{"formula": "Cs4Hg2S3Te", "sg": "Pm, #6", "xc": "GGA-PBEsol", "theoretical density [g cm⁻³]": 4.961, "mean distance to the closest neighbouring atom [Å]": 2.842, "unit-cell edge length a [Å]": 8.121, "b [Å]": 4.648, "cell length c [Å]": 10.26, "conventional unit cell angle β [degrees]": 91.46}
{"formula": "AsPTa(100) surface", "sg": "C2/m, #12", "case": "slab thickness = 4.0 Å", "xc": "GGA-PBE", "remark": "doubtful: it includes the strain energy of another functional's geometry", "surface energy σ [J/m^2]": 1.04}
{"formula": "Ge5Sn3", "sg": "P-43m, #215", "xc": "GGA-PBEsol", "cell volume per atom [Å³/atom]": 27.4}
{"formula": "ScInO3", "sg": "R32", "xc": "r²SCAN", "polycrystalline shear modulus in the Voigt-Reuss-Hill approximation [GPa]": 75.48, "Hill Young's modulus EH [GPa]": 199.2, "c11 [GPa]": 308.1, "c12 [GPa]": 157.7, "c13 [GPa]": 123.0, "c33 [GPa]": 248.9}